First-principles data

crystal  space group  system  theory  remark  result
non-crystalline InGaZnO4 formed by cooling at 3 kelvin per picosecond  -  In atom (neighbours O at 2.04, 2.07, 2.10, 2.24, 2.30 and 2.62 Å; nearest metal Ga at 2.95 Å; 3.1 Å from the defect) at interstitial H (charge +1; as a hydroxyl; nearest metals Ga at 2.5 Å, In at 2.7 Å, Ga at 2.9 Å, In at 3.1 Å and Zn at 3.1 Å)  DFT-r2SCAN  such values missed their lab check, which had only other elements; a learned potential made the glass  quadrupole coupling constant C_Q of ¹¹⁵In 298 MHz; η (EFG) 0.71
Pca2₁ HfO2 with 6.25% Lu on cation sites, compensated by vacancies on 1.56% of O sites  -  (111) film at -2% biaxial strain, one quasi-random Hf30Lu2O63 cell, uniform polarization reversal through the tetragonal structure  DFT-PBEsol  the same calculation in r2SCAN+rVV10 missed its lab check; real films switch at far lower fields  intrinsic switching field from the maximum slope of the energy path, forward 12.5 MV/cm; intrinsic coercive field from max. dE/dP along the path, backward switching 11.6 MV/cm
ordered Hf0.5Zr0.5O2  Pc  Y–Ti defect pair (Y_Zr–Ti_Hf), polar orthorhombic phase, Hf and Zr in alternate (001) planes, charge 0, spin 1/2, about C1 symmetry, nucleus: Hf with 7 O at 2.09 to 2.25 Å, 2.11 Å from the atom with the most spin  r2SCAN on HSE06 geometries  a lower, rearranged state exists  local spin population from Voronoi analysis -0.006 electrons
Rh(CO) adsorbed on Al/Rh-terminated RhAl(110) precovered with 11.9 Al per nm²  -  1.01 nm² cell  rev-vdW-DF2  this method missed its lab check on clean surfaces  ΔE_form (ref. Rh(s), CH4(g), H2O(g), H2(g)) -0.30 eV; shift in adsorption energy vs. the clean surface (positive if weaker) -2.04 eV
GaF3(01-12) (6-fold coordinated site)  -  reaction Ga* + 3 F* + 3 H(Me2amd)(g) → Ga vacancy + Ga(Me2amd)3(g) + 3 HF(g) (Me2amd = N,N'-dimethylacetamidinate) at a top Ga atom (originally bonded to 6 F), 2.01 nm² cell  HSE06-D3(BJ)//r2SCAN+rVV10  r2SCAN+rVV10 missed its lab check on which materials etch  overall reaction energy, normalised to the number of atoms removed 4.07 eV
Fe at the coincidence interface of Cu(111) with Ru(0001)  -  one solute atom per 0.72 nm², matched at 13:12 surface cells, rotated by 16.1°, Ru strained by -2.7% and -2.7%  DFT-PBEsol  not checked against measurements; an idealized interface, with no sites tried inside the Ru  energy change on moving the solute from a substitutional site in bulk Cu to the most stable segregation site -0.44 eV
GaN(10-10), with one F on each top Ga and one H on each top N, after adsorbing 4.1 HF per nm²  -  0.99 nm² cell  r2SCAN+rVV10  a rebuilt layer, which a real surface needn't reach; from a provisional projection  baseline mean ICOHP per surviving Ga–N back bond, prior to modification, surface Ga that goes on to bond 1 added F -5.58 eV; mean ICOHP of the intact Ga–N back bonds after modification, for surface Ga bonded to 1 added F -5.06 eV
O DB back-bonded to one Si near SiO2/Si(001), structure model 3  -  5.3 Å into the amorphous SiO2 from interface 1, total charge 0, reaction: O-H + H′2 → O-H′ + HH′  r2SCAN+rVV10 + transition-state theory with a kT/h prefactor  one path at one site in one model; the same calculation in HSE06 missed its lab check  order of magnitude, log10(k/s⁻¹), of the forward rate with zero-point vibrational energy correction at 125 °C -21.0; order of magnitude, log10(k/s⁻¹), of the forward rate with zero-point vibrational energy correction at 400 °C -6.9
a free-standing (001) film of 4 cation layers cut from tetragonal (P42/nmc) ZrO2  -  indexed on a 3.6 × 3.6 × 5.2 Å cell, with 2 H2O taken up on each face per 26 Å² cell  r2SCAN+rVV10  not checked against measurements; it may have no barrier to the lower form; only metastable  modulus of the in-plane polar displacement uIP (cations relative to anions, slab centre) 0.046 Å; absolute value of the out-of-plane polar displacement u_OOP (cations relative to anions, slab centre) 0.000 Å
SiH2I adsorbed on Si-terminated tetragonal WSi2(112) precovered with 4.0 N(CH3)2 per nm²  -  1.24 nm² cell  r2SCAN+rVV10//rev-vdW-DF2  the same calculation in rev-vdW-DF2 missed its lab check on clean surfaces  reaction energy to form it from the gases SiH4, HI and H2 -1.34 eV
clean GaP(110) slab  -  etch step (*P)2(*PBr)GaBr → the surface without it + GaBr(g) (GaBr leaving; once the site has reacted with 1 Br2), 1.25 nm² cell  r2SCAN+rVV10  not checked against measurements; it's only for a move to another site  reaction energy to the adsorbed products, before desorption 1.83 eV
H adsorbed on clean NbN(100), coverage 10.3 nm⁻²  -  reaction H(g) → H(surface), 0.78 nm² cell  r2SCAN+rVV10  not checked against measurements; a rebuilt layer, which a real surface needn't reach  coverage-averaged reaction energy, 0 → this coverage -2.46 eV
CHCHCHCHC/Pt(111)  -  -  optB88-vdW//rev-vdW-DF2  the same calculation in rev-vdW-DF2 missed its lab check  formation energy with CH4(g) and H2(g) as reference states 4.85 eV
clean Au(111)  -  ordered monolayer of the carboxylic acid C13H10O2 (R-COOH → RCOO* + ½ H2, R = biphenyl-4-yl)  r2SCAN+rVV10 on rev-vdW-DF2 geometries  not checked against measurements; without the herringbone reconstruction; a small difference, which magnifies errors  ΔE_rxn per additional molecule for a coverage change from 3.43 to 3.92 nm⁻² (exothermic if negative) -0.3 eV; ΔE_rxn per additional molecule for a coverage change from 3.92 to 4.58 nm⁻² (exothermic if negative) -1.4 eV
zinc-blende ZnS(110) with 1 H2S per top Zn (⅓ dissociated into SH and H)  -  Cl atom (bonded to Mo; one of 2 alike) of intact adsorbed MoO2Cl2, coverage 0.82 per nm²  PBEsol ΔSCF on r2SCAN+rVV10 geometries  its lab check passed, but had no case like this; the surface is metastable, as it has a lower form  Cl 2p3/2 core ionization energy (relative to the vacuum level of the surface with no adsorbate, calibrated using one experimental peak) 203.53 eV
*MoF6 + *SiCl3 → *MoF5 + *SiCl3F on Si-terminated Mo5Si3(110)  -  -  harmonic transition-state theory on r2SCAN+rVV10//rev-vdW-DF2  the same calculation in rev-vdW-DF2 missed its lab check on barriers; further bonds break past the saddle  base-10 logarithm of the per-site forward rate constant in s⁻¹ at 200 °C and unit coverages -6.1; base-10 logarithm of the per-site forward rate constant in s⁻¹ at 300 °C and unit coverages -2.7; base-10 logarithm of the per-site forward rate constant in s⁻¹ at 400 °C and unit coverages -0.4; 300 °C reverse rate constant per site at unit coverages, log10(k/s⁻¹) -6.7
Ge(111) surface with each topmost Ge atom bonded to one H atom  -  etch step (*Ge)GeH2(OH) + HCl(g) → *GeH + GeH2Cl(OH)(g) (HCl breaking the last Ge-Ge back bond), 1.25 nm² cell  RPBE//r2SCAN+rVV10  not checked against measurements  ΔE_ads prior to reaction (< 0 when bound) -0.12 eV; ΔE_rxn with reactants and products at infinite separation -0.43 eV; ΔE (separated reactants → adsorbed products) -0.26 eV; desorption energy E_des of the volatile product -0.17 eV
amorphous In-Zn oxide (In:Zn = 1:3)  -  O atom (of those within 4 Å) whose 1s level changes most at an O vacancy holding one H (charge -1; with two electrons trapped on metals)  r2SCAN ΔSCF  not checked against measurements; a learned potential made the glass; without the cell's charged background, about 0.2 eV higher per unit of positive charge; most sites may ionize in a larger cell; some sites aren't minima in HSE06; some sites include a lasting rearrangement of the glass; most sites are probably less stable than at charge +1  average O 1s chemical shift from the mean oxygen binding energy in the defect-free film (27 sites) -0.52 eV; O 1s binding energy minus its mean over O atoms in the defect-free film, lowest of 27 sites -1.67 eV; O 1s core-level binding energy shift relative to the O average in the defect-free film (maximum over 27 sites) 0.77 eV; mean O 1s binding-energy shift of the 3 sites coordinated by 2 In and 2 Zn, referenced to the mean for O in the defect-free film -0.38 eV; mean O 1s binding-energy shift of the 6 sites coordinated by 1 In and 2 Zn, referenced to the mean for O in the defect-free film -1.09 eV; mean O 1s binding-energy shift of the 3 sites coordinated by 1 In and 3 Zn, referenced to the mean for O in the defect-free film 0.03 eV
α-cristobalite SiO2(101) with a single-silanol density of 4.9 nm⁻²  -  band of the O-H stretch of hydrogen-bonded OH2 bonded to Mg (one mode per cell) at the reacting site before the step Mg-O-H* + Hf(NMe2)4 → Mg-O-Hf(NMe2)3* + HNMe2 (earlier: MgCp2 binds at O-H and loses Cp as CpH, then H2O replaces the grafted group's Cp with OH, releasing CpH), 1.6 nm² cell  DFT-PBEsol  such values missed their lab check in r2SCAN+rVV10; other bonds also changed, which the equation doesn't show  harmonic wavenumber 2953 1/cm
cubic Sc2O3  -  vacancy-assisted diffusion of substitutional Al on Sc sites, path: the lowest for long-range travel, charge -3  DFT-r2SCAN  a rival form or path lies close; the pair may not be bound; not checked against measurements  migration barrier at a hydrostatic volumetric strain of -1.5% 2.095 eV; migration barrier at a hydrostatic volumetric strain of +1.5% 2.085 eV; diffusion barrier with -2% equibiaxial strain applied in the (001) plane (most favourable orientation) 1.910 eV; diffusion barrier with +2% equibiaxial strain applied in the (001) plane (most favourable orientation) 1.884 eV; migration energy at -1% strain under uniaxial stress along [110], most favorable orientation 2.036 eV; migration energy at +1% strain under uniaxial stress along [110], most favorable orientation 2.038 eV
tetragonal (P42/nmc) HfO2 with Se on 3.12% of the anion sites  -  stress-free, Hf32O62Se2 cell  DFT-r2SCAN  not checked against measurements; the tetragonal cell is distorted, and is tetragonal only on average  smallest pseudocubic lattice constant 5.127 Å; intermediate-length cell edge in the pseudocubic setting 5.133 Å; length of the longest pseudocubic cell edge 5.318 Å
one Ar atom on free-standing monolayer 1H-WSe2 with one Se vacancy in the upper face  -  -  rev-vdW-DF2 on r2SCAN+rVV10 geometries  r2SCAN+rVV10 missed its lab check on the few such cases measured; new bonds form within the sheet; an electronic state is unsure  potential energy at the intrapore minimum (free-gas limit taken as zero) 2.75 eV
C on O's site with added H near the interface of amorphous SiO2 on amorphous InGaZnO4  -  1.7 Å into the amorphous InGaZnO4 from interface 1  DFT-r2SCAN  one site in one model; the passivant doesn't stay bonded at the defect; its depth differs with its charge; this method missed its lab check  O–H bond length in charge state +7 0.969 Å; harmonic wavenumber of the O-H stretching vibration for charge state +7 3694 1/cm; anharmonic O-H stretch vibration wavenumber, q = +7 3512 1/cm; harmonic O-D stretch wavenumber at charge state +7 2689 1/cm; anharmonic fundamental O–²H stretch wavenumber, charge state +7 2592 1/cm
gaseous PH2(NH2)  -  name: aminophosphine  binary-encounter-Bethe (BEB) theory on Hartree-Fock orbitals with an ωB97M-V threshold  this method missed its lab check  maximum total electron-impact ionization cross section 6.83 Å²